First-principles data

At the ωB97M-V//ωB97X-D3(BJ) level, the gas-phase dissociation GaCl2(hfac)⁺ → GaCl2 + hfac⁺ (rearranged) (hfac: hexafluoroacetylacetonato) (remark: not checked against measurements) shows a dissociation energy at 0 K of 4.24 eV.
According to DFT-r2SCAN, an In atom inserted into amorphous W50Si20N30 (relaxation started from the biggest holes in the network, averaged over sites) (remark: this method missed its lab check; a learned potential made the glass; the glass settled further at some sites; other atoms move most in some hops; single hops understate the barrier to diffusion) has a barrier of the easiest single hop of 2.00 eV.
According to LAK on r2SCAN+rVV10 geometries, hexagonal 2H-MoSe2 (P63/mmc) with Se sites 2.08% occupied by Ge (6.7×10²⁰ dopants/cm³) (neutral dopants periodically arranged in the layered bulk, cell fixed to the undoped r2SCAN+rVV10 one, spin-orbit interaction omitted) (remark: not checked against measurements; the valence band edge is ill-defined) has a calculated mean energy of the impurity band in the gap (above the valence band edge) of 0.46 eV, a calculated bottom of the impurity band in the gap (above the valence band edge) of 0.40 eV, a calculated top of the impurity band in the gap (above the valence band edge) of 0.57 eV, a filling of the impurity band in the gap of 0.0 %, a share on Ge of the impurity band in the gap of 28 % and a share on Ge's neighbors of the impurity band in the gap of 26 %.
According to ωB97M-V/C-PCM//B3LYP-D4, the aqueous cleavage of the Ge-O bond of Ge(OH)3-OSiH3 (a cluster model of SiGe's oxide) by oxalic acid (3 extra explicit H2O, [etchant] = 1 M, associative pathway) (remark: this method missed its lab check; the change with temperature is unreliable) has a log10 of the Eyring rate per bond in s⁻¹ (80 °C, 1 mol/L of etchant) of 2.0.
According to TASK on r2SCAN geometries, rutile GeO2:Nb (P42/mnm) with Nb_Ge on 2.08% of Ge sites, 7.5×10²⁰ cm⁻³ (periodic dopants in the neutral charge state, lattice vectors of the r2SCAN-relaxed undoped host, spin-orbit effects omitted) (remark: not checked against measurements) has a calculated mean energy of the majority-spin impurity band in the gap (above the valence band edge) of 2.74 eV, a calculated bottom of the majority-spin impurity band in the gap (above the valence band edge) of 2.73 eV, a calculated top of the majority-spin impurity band in the gap (above the valence band edge) of 2.74 eV, a filling of the majority-spin impurity band in the gap of 100 %, a share on Nb of the majority-spin impurity band in the gap of 80 % and a share on Nb's neighbors of the majority-spin impurity band in the gap of 4 %.
According to DFT-PBEsol, Ni migration by the interstitial mechanism in MgO [Fm-3m] (path: the lowest for long-range travel, charge +2) (remark: a rival form or path lies close; the supercell may bias an open shell's anisotropy; not checked against measurements) has a lowest principal value of the saddle's elastic dipole less the ground state's orientation average (positive if it expands the crystal) of -15.8 eV, a middle principal value of the saddle's elastic dipole less the ground state's orientation average (positive if it expands the crystal) of 7.3 eV and a highest principal value of the saddle's elastic dipole less the ground state's orientation average (positive if it expands the crystal) of 9.7 eV.
At the transition-state theory on rev-vdW-DF2//r2SCAN+rVV10 level, the reaction O-H* + AlMe2(OiPr) → O-AlMe(OiPr)* + CH4 (first ligand exchange) on Ge(100)-(2×1) with one OH and one H per dimer, all OH on the same side of the dimer row (1.28 nm² simulation cell) (remark: r2SCAN+rVV10 missed its lab check on barriers) shows a log10 of the rate constant of crossing the barrier in s⁻¹ (from the adsorbed state, 100 °C) of 2.4, a log10 of the rate constant of crossing the barrier in s⁻¹ (from the adsorbed state, 200 °C) of 4.7, a log10 of the rate constant of crossing the barrier in s⁻¹ (from the adsorbed state, 300 °C) of 6.2 and a log10 of the rate constant of crossing the barrier in s⁻¹ (from the adsorbed state, 400 °C) of 7.3.
According to DFT-r2SCAN, S substituting for Si at the coincidence interface of tetragonal WSi2(110) with Ta-terminated WC-type TaN(0001) (substituting for Si 1.1 Å from the interface plane, one solute atom per 0.71 nm², matched at 4:9 surface cells, rotated by 0.2°, TaN strained by 3.1% and 2.3%) (remark: not checked against measurements; an idealized interface, with no sites tried inside the TaN) has a segregation energy from a substitutional site in bulk WSi2 (negative if bound) of -0.64 eV.
At the DFT-r2SCAN level, the 12 non-hydroxyl O atoms (those within 4 Å of the defect) at interstitial H (charge +1; as a hydroxyl; nearest metals Ga at 2.5 Å, Zn at 2.5 Å, Zn at 2.8 Å, Ga at 3.0 Å and Zn at 3.3 Å) in amorphous Ga-Zn oxide (Ga:Zn = 1:2) (remark: not checked against measurements; a learned potential made the glass; includes a lasting rearrangement of the glass; without the cell's charged background, about 0.2 eV higher per unit of positive charge) shows a mean initial-state O 1s binding-energy shift (relative to the same atoms without the defect) of 0.11 eV.
According to DFT-r2SCAN, Al on In's site with added F near the interface of amorphous HfO2 on amorphous In2O3 (0.3 Å into the amorphous In2O3 from interface 1) (remark: one site in one model; its depth differs with its charge; not checked against measurements) has a binding energy (positive if bound) relative to a free F atom (charge 0 before and after) of 2.30 eV and a binding energy (positive if bound) relative to a free F atom (Fermi level at the VBM of amorphous In2O3) of 2.30 eV.
According to r2SCAN + T-matrix and Boltzmann transport, Cu at the Si position (Cu_Si) in 4H-silicon carbide [No. 186] (4H polytype, Si(h) site, q = -2, 1 unpaired electron, no phonon-carrier scattering, defect concentration 1×10²⁰ cm⁻³, directionally averaged) (remark: this method missed its lab check on dopants that give free carriers; the defect's scattering is probably a little low; leaves out scattering by the defect's spin or reorientation; rough, as its electronic state depends on the k-points; sensitive to a small gap between the defect's levels) has a lattice thermal conductivity at 200 K of 257 W/(m K), a lattice thermal conductivity at 400 K of 117 W/(m K) and a lattice thermal conductivity at 600 K of 81.6 W/(m K).
According to PBEsol ΔSCF on r2SCAN+rVV10 geometries, a C atom (in C8H20HfN2; bonded to 2 H, N and C; C-N 1.45 Å, C-C 1.53 Å) of the adsorbed product of the step O-Hf(NEt2)3* + H → O-Hf(NEt2)2* + HNEt2 (earlier: Hf(NEt2)4 binds at O-H and loses NEt2 as HNEt2) on α-cristobalite SiO2(101) with 4.9 single silanols per nm² (coverage 0.61 per nm²) (remark: not checked against measurements; the product may have lower forms) has a core-level C 1s binding-energy shift (relative to C bonded to 2 H, N and C in gaseous Hf(NEt2)4, a mean over 8 such atoms) of 0.35 eV.
According to RPBE, a single Ta adatom on Cu(111) under 3% of biaxial compression (remark: not checked against measurements) has a hopping diffusion barrier in the easiest direction of 0.038 eV.
At the HSE06 on r2SCAN+rVV10 geometries level, zincblende ZnO with 4.17% Ga and 2.08% charge-compensating vacancies on the cation sublattice (σ = 0, single SQS configuration, Zn45Ga2O48) (remark: not checked against measurements) shows a highest filled level relative to the wurtzite phase's (aligned at the anions) of 0.05 eV and a lowest empty level relative to the wurtzite phase's (aligned at the anions) of -0.11 eV.
According to optB88-vdW//rev-vdW-DF2, the reaction Co(EtCp)2(g) + 28 N2O(g) → Co(s) + 14 CO2(g) + 9 H2(g) + 28 N2(g) (remark: this method missed its lab check, putting depositions too far uphill) has an electronic reaction energy of -65.21 eV, a reaction free energy with each gas at 1 bar (200 °C) of -82.63 eV, a reaction free energy with each gas at 1 bar (300 °C) of -85.67 eV and a reaction free energy with each gas at 1 bar (400 °C) of -88.78 eV.
According to ωB97M-V/SMD//B3LYP-D4 with no outer waters and a literature proton hydration energy, the aqueous equilibrium [Cr(C6H4O2)(H2O)4]⁺ ⇌ [Cr(C6H4O2)(OH)(H2O)3] + H⁺ (ligand, in any protonation state: catecholate) (remark: this method missed its lab check; the method's mean absolute error on like measurements is 4.1 log units) has a pKa at 25 °C of 3.4 and a standard Gibbs energy of reaction at 25 °C of 19.3 kJ/mol.
At the r2SCAN+rVV10 level, the reaction Se-Se + HCl → Se-Cl + H-Se of one molecule with one Se-Se bond in GeSe2 glass (at one 2.44 Å bond picked as typical, with the attacked Se bonded to 1 Ge and 1 Se, and the leaving Se to 1 Ge and 1 Se at an angle of 93° to the bond, before the molecule comes) (remark: a learned potential made the glass) shows a Bader charge of the attacked Se of -0.28 e and a Bader charge of the leaving Se of -0.21 e.
At the DFT-PBEsol level, the band of the bend of OH bonded to Ga and In (the 2nd highest in wavenumber of 4 such; one mode per cell) at the reacting site after the step O-H* + O-WF5* → (O)2WF4* + HF (earlier: WF6 binds at O-H and loses F as HF) on amorphous InGaZnO4 slab bearing 6.9 OH per square nanometer of surface (slab model with a cell area of 1.2 nm²) (remark: not checked against measurements; one small patch, and a learned potential made the glass; the product may have lower forms) shows an infrared intensity (per cell, field normal to the surface) of 2.0 km/mol.
At the DFT-HSE06 level, a defect pair of substitutional Au and a vanadium interstitial defect in diamond cubic silicon [No. 227] (charge +2, spin 1, about C2v symmetry, nucleus: Si with 3 Si at 2.35 to 2.39 Å, 1 V at 2.45 Å and 1 Au at 2.48 Å, 2.45 Å from the atom with the most spin, mean of 2 alike) (remark: the isotropic part lacks core polarization) shows a principal ²⁹Si hyperfine value (smallest in size) of 37.0 MHz, a principal ²⁹Si hyperfine value (middle in size) of 37.9 MHz and a principal ²⁹Si hyperfine value (largest in size) of 64.1 MHz.
At the PBEsol ΔSCF on r2SCAN+rVV10 geometries level, an N atom (bonded to C and W, and to Ir of the surface) of intact adsorbed W(NtBu)2(NMe2)2 on clean Ir(111) (areal coverage of 0.63 per square nanometer) (remark: its lab check passed, but had no case like this) shows a core-level N 1s binding energy (from the Fermi level, calibrated to one measured line) of 397.73 eV.
At the PBEsol on rescaled r2SCAN geometries level, a free-standing (100) nanofilm (thickness 1.03 nm) of OsSi (osmium monosilicide) [No. 221] (atomic layers: 7, termination: Si on both faces) (remark: functionals differ widely on its moments) shows a largest atomic magnetic moment of 0.00 μB.
According to PBEsol ΔSCF on HSE06 geometries, an Al atom (bonded to 3 N at 1.81 Å; 2.4 Å from the defect's centre; 6.0 Å into the Al0.25Ga0.75N from the interface at the N face (000-1) of GaN) at an N vacancy (charge +3; 6.1 Å into the Al0.25Ga0.75N from the interface at the Ga face (0001) of GaN) in a stack of pseudomorphic Al0.25Ga0.75N on GaN(0001) (remark: atoms' shifts narrowly missed their lab check; one small model of the interface; the alloy is an ordered stand-in; a final state kept from drawing electrons into an empty level; the frozen core made Al's shifts 12% off in test molecules) has a core-level Al 2p binding-energy shift (relative to the same atom without the defect) of 1.61 eV, an initial-state part of the Al 2p shift (relative to the same atom without the defect) of 1.70 eV and a final-state (screening) part of the Al 2p shift (relative to the same atom without the defect) of -0.09 eV.
At the r2SCAN+rVV10 level, polar orthorhombic (Pca21) Hf0.5Zr0.5O2 with Ba on 3.12% of the cation sites and compensating vacancies on 1.56% of the O sites ((111) layer under equibiaxial strain of +2%, one Zr16Hf15BaO63 special quasi-random cell, domain-wall-free switching with interchange of spacer and polar sublayers) (remark: not checked against measurements; another path to the same state is lower) shows a switching barrier of 70.1 meV per formula unit.
At the r2SCAN-D4/SMD//B3LYP-D4 level, the aqueous cleavage of the Ti-N bond of Ti(OH)3-NH2 (a cluster model of the oxidised surface of a nitride of Ti) by HO2⁻ (keeping its O-O bond) (3 further explicit waters, etchant at 1 mol/L, a path on which the metal first binds the new group) (remark: this method missed its lab check; includes the metal's uptake of water; the metal may hold too few waters) shows a Gibbs energy of the first transition state relative to the separated reactants (Ti-O forms and 2 H transfers, 25 °C) of -27.5 kJ/mol and a Gibbs energy of the second transition state relative to the separated reactants (Ti-N breaks, 25 °C) of -46.5 kJ/mol.
At the harmonic transition-state theory on optB88-vdW//rev-vdW-DF2 level, SiH3CH3* splitting into CH3* and SiH3* on the (112) facet of tetragonal MoSi2, Si-terminated, with 19.4 Mo per nm² preadsorbed (periodic surface cell of 1.24 square nanometres) (remark: the same calculation in rev-vdW-DF2 missed its lab check on clean surfaces' barriers; the surface itself rearranges; the layer rearranges into a lower form than its reference; an adsorbed state may be short-lived) shows a log10 of the backward rate constant in s⁻¹ (300 °C, per site at unit coverages) of -0.6.
According to r2SCAN ΔSCF on r2SCAN+rVV10 geometries, a surface Rh atom (bonded to H and 9 Rh; level with the adsorbate-free surface's top heavy atom; one of 2 alike) beside the adsorbed product of the step Me* → CH2* + H* (earlier: Me is adsorbed alone) on clean Rh(111) (areal coverage of 1.01 per square nanometer) (remark: the product may have lower forms) has a core-level Rh 3d5/2 binding energy (from the Fermi level, calibrated to one measured line) of 306.82 eV, a core-level Rh 3d5/2 binding-energy shift (relative to the substrate's own line) of -0.40 eV, an initial-state part of the Rh 3d5/2 shift (relative to the substrate's own line) of -0.45 eV and a final-state (screening) part of the Rh 3d5/2 shift (relative to the substrate's own line) of 0.05 eV.
At the DFT-r2SCAN level, an O–Ti defect pair (O_S–Ti_Mo) in 2H-molybdenum disulphide (2H polytype, at the measured lattice, charge -1, Cs symmetry, atom: the defect's O, with 1 Ti and 2 Mo as neighbours) shows an on-site force constant (stiffest axis, with all other atoms held) of 15.9 eV/Å², an on-site force constant (middle axis, with all other atoms held) of 12.9 eV/Å² and an on-site force constant (softest axis, with all other atoms held) of 11.8 eV/Å².
According to ωB97M-V/SMD//B3LYP-D4 with 12 explicit outer waters plus a DLPNO-CCSD(T) correction found without them, the reaction [Pd(C2H7NO)(H2O)2]²⁺ + C2H7NO ⇌ [Pd(C2H7NO)2]²⁺ + 2 H2O in aqueous solution (ligand, in any protonation state: ethanolamine) (remark: the same calculation in ωB97M-V/SMD missed its lab check; the method's mean absolute error on like measurements is 2.3 log units) has a log10 of the binding constant at 25 °C of 13.0.
At the DFT-r2SCAN level, an O atom (bonded to 1 In, 1 Ga and 1 Zn; 3.61 Å from the defect) at an O vacancy (charge +2; the missing O was bonded to 3 Ga and 1 Zn; nearest metals Ga at 2.1 Å, Ga at 2.3 Å, Ga at 2.3 Å, Zn at 2.4 Å and Ga at 3.0 Å) in amorphous InGaZnO_x (In/Ga/Zn molar ratio 1/3/2) (remark: such values missed their lab check; a learned potential made the glass) shows a quadrupole coupling C_Q of ¹⁷O of 2.62 MHz and a field-gradient asymmetry η of 0.63.
According to PBEsol (partly with r2SCAN force constants) + T-matrix and Boltzmann transport, interstitial C in bixbyite In2O3 [Ia-3] (charge +4, no free-carrier scattering, 1e20 defects/cm³) (remark: the same calculation in r2SCAN missed its lab check on dopants that give free carriers; the defect's scattering is probably a little low) has a reduction of the lattice thermal conductivity at 300 K of 37 % and an added thermal resistivity at 300 K of 46 m K/kW.
According to r2SCAN on HSE06 geometries, a C–Cl defect pair (C_O–Cl_O) in monoclinic zirconium dioxide [No. 14] (charge 0, spin 1/2, on the O site with 4 Zr at a mean 2.21 Å and the O site with 3 Zr at a mean 2.09 Å, about C1 symmetry, nucleus: Zr with 6 O at 2.03 to 2.22 Å and 1 Cl at 2.44 Å, 4.71 Å from the atom with the most spin) (remark: this charge is never the stable one; the sign means little, as η is near 1) has a quadrupole coupling eQVzz/h of ⁹¹Zr of -23.2 MHz.
At the ωB97M-V//ωB97X-D3(BJ) level, the gas-phase protolysis MoO2I2 + (CH3)2NNH2 → MoO2(CH3N(CH3)NH)I + HI (remark: this method missed its lab check on transition metals' reaction enthalpies) shows a reaction enthalpy at 298 K of -14.0 kJ/mol, a Gibbs energy of reaction at 100 °C and 1 bar of -1.8 kJ/mol, a Gibbs energy of reaction at 200 °C and 1 bar of 1.4 kJ/mol, a Gibbs energy of reaction at 300 °C and 1 bar of 4.3 kJ/mol and a Gibbs energy of reaction at 400 °C and 1 bar of 7.2 kJ/mol.